DFT results

tetragonal HfNbRh₆ [No. 123], neutral Hf vacancy defect, supercell of 32 atoms by DFT (r2SCAN) => mean radial shift ⟨Δr⟩ of the defect's first neighbours (negative if inward) -0.047 Å, largest displacement of a host atom 0.065 Å
monoclinic Hf₃WC₄ [No. 12] by DFT (r2SCAN) => volume per atom 11.9 Å³ per atom
KNaTl2O2 [Cm], (010) surface, 3.5 Å film by SOGGA => calculated smallest direct gap 1.947 eV
Ta3O7F [Cmmm], (010) surface, 16.0 Å film by DFT (LDA) (remark: doubtful: it includes the strain energy of another functional's geometry) => surface energy 1.56 J/m²
Ni8Au [I4/mmm] by PBEsol+SOC => average DOS within approximately ±0.4 eV of the Fermi level 1.535 states/eV per atom, largest on-site spin moment 0.608 Bohr magnetons, maximum on-site orbital magnetic moment (absolute value) 0.047 Bohr magnetons
tetragonal Cu₄Ni [No. 87] by DFT-PBEsol => C33 229.7 GPa, C44 101.8 GPa, Poisson's ratio (Hill) 0.335, polycrystalline longitudinal sound velocity 5.375 km/s, isotropic aggregate V_S 2.679 km/s, Debye temperature Θ_D from the average sound velocity 401.6 K
MgO [Fm-3m], Sn substituting for Mg, 1 in 16 by optB88-vdW (remark: doubtful: it includes the strain energy of another functional's geometry) => substitutional energy 6.29 eV
monoclinic Sc₂Fe₂CSn₂(010) slab [No. 12], 5.1 Å slab by vdW-DF => net magnetization 0.42 Bohr magnetons per atom
Ca4Cu3Zn [Pmm2], neutral C interstitial, 32-atom cell, from the pure elements by rev-vdW-DF2 (remark: doubtful: it includes the strain energy of another functional's geometry) => formation energy E_f 1.69 eV
cubic MgLa₄Ru [No. 216], Pt-for-Ru substitution, 1 of 4 replaced by r2SCAN+rVV10 (remark: doubtful: it includes the strain energy of another functional's geometry) => substitutional energy -1.75 eV
monoclinic ordered Zr₀.₅Ti₀.₅Se₂ [No. 10], Mg-for-Ti substitution, 1 of 4 replaced by rVV10 => substitutional energy 1.60 eV
tetragonal Sr₂CaInN [No. 123], Ba-for-Sr substitution, 1 of 12 replaced by PET-OMat-S (machine-learned potential) => substitutional energy 0.38 eV
CuAu-type CuInS₂, Fe-for-In substitution, 1 of 8 replaced by CAM-B3LYP => calculated maximum gap around the Fermi energy 3.949 eV, calculated E_gap (HOMO-LUMO) 3.949 eV, net spin magnetization integrated over the cell 5 Bohr magnetons, largest on-site spin moment 3.912 Bohr magnetons [lab value: undoped CuInS2 (chalcopyrite): band gap = 1.5 eV (direct, rounded value)]
monoclinic SrAg₄In₈ [No. 12], neutral antisite Ag on the In sublattice (10-fold site), pure-element reservoirs, 26-atom supercell by hybrid DFT (HSE06) (remark: doubtful: it includes the strain energy of another functional's geometry) => formation energy E_f -0.37 eV
Mo8P5 [Pm], C substituting for P (site 3 of 5), 1 in 10 by DFT-PBEsol => average DOS within approximately ±0.4 eV of the Fermi level 0.583 states/eV per atom
tetragonal NbIr(101) slab [No. 123], 9.1 Å slab by hybrid DFT (HSE06) => calculated bandgap energy 0.00 eV [lab value: bulk NbIr (phase not stated): band gap = 0 eV (a metal, no gap)]
AlSnS2 [R-3m], neutral C interstitial, 28-atom cell by mTASK => average DOS within approximately ±0.4 eV of the Fermi level 0.112 states/eV per atom
Pd8Al [I4/mmm], (001) surface, 3.9 Å film by SG4 => average DOS within approximately ±0.2 eV of the Fermi level 1.378 states/eV per atom
K2TaNbO6 [Imm2] by PET-OMAD-S+D3(BJ) (machine-learned potential) (remark: doubtful) => volume per atom 12.5 Å³ per atom
KReCl6 [Fm-3m] by DFT-PBEsol => average DOS within approximately ±0.4 eV of the Fermi level 0.521 states/eV per atom, spin polarisation in the vicinity of the Fermi level 95.02 %, largest on-site spin moment 1.372 Bohr magnetons
tetragonal Sc₃AlAs₄S₁₆ [No. 82] by PET-OMat-S (machine-learned potential) (remark: doubtful: the cell and its end members may not have kept one structure) => E_mix (ref. ScAsS₄ and AlAsS₄, both I4̄) 2.435 meV per atom
hexagonal KLuO₂(112̄0) slab [No. 194], 6.7 Å slab by HISS+SOC => calculated bandgap energy 3.69 eV
Ni3Sn [I4/mmm], (100) surface, 5.6 Å film by r2SCAN+rVV10 => electron work function 4.69 eV
Ta2NiPd3Au2 [C222] by EAM (force field) (remark: doubtful: it relaxed to a cell whose proportions differ from the given one's by over 8%) => compression modulus 150 GPa
Ti5Ni7 [P-3m1], (10-10) surface, 8.2 Å film by hybrid DFT (HSE06) => electron work function 4.03 eV
Ba3SrO4 [Amm2] by DFT (r2SCAN) (remark: doubtful: the cell and its end members may not have kept one structure) => E_mix (ref. BaO and SrO, both P42/mnm) 7.492 meV per atom
rhombohedral Co₃Ni₂(101̄1) slab [No. 166], 8.5 Å slab by DFT-PBEsol => surface energy 2.86 J/m²
cubic Cr₂₃C₆ [No. 225], Rh-for-Cr substitution (3-fold site), 1 of 23 replaced by hybrid DFT (HSE06) => substitutional energy -0.01 eV
V3Cr2Al2 [R-3m], (10-11) surface, 14.3 Å film by MACE-MPA-0 (machine-learned potential) => surface energy 2.50 J/m²
SrAg4Ge2 [P2/m], neutral Ge vacancy, 28-atom cell by r2SCAN+D3(BJ) => average DOS within approximately ±0.4 eV of the Fermi level 0.330 states/eV per atom
orthorhombic MgPt₃O₆ [No. 65], Li-for-Mg substitution, 1 of 4 replaced by hybrid DFT (HSE06) => calculated maximum gap around the Fermi energy 1.614 eV, calculated E_gap (HOMO-LUMO) 0.000 eV
SrBiAs [Cmcm], neutral As-on-Bi antisite, 30-atom cell, from the pure elements by DFT (r2SCAN) (remark: doubtful: the cells may differ in a second way, such as a distortion that only some of them made, so their differences needn't come from the stated change) => formation energy E_f -0.07 eV